First-principles data

Formula; Space group; System; Theory; Density of states within about 0.4 eV of the Fermi level [states/eV per atom]
Ag₄Zn₅; #139; In-for-Zn substitution (In_Zn) (next to 4 Ag and 8 Zn), substituted fraction x = 1/15; r2SCAN+rVV10; 0.226
Au₃Ag₂; #83; neutral Au vacancy (V_Au) (next to 4 Ag and 8 Au), supercell of 30 atoms; OFR2; 0.268
Y₂PtSi₃; #191; Hf-for-Y substitution (Hf_Y) (next to 12 Si), substituted fraction x = 1/8; optB88-vdW; 0.318
Ni₃CuO; #221; Cd-for-Cu substitution (Cd_Cu), substituted fraction x = 1/8; OFR2; 1.050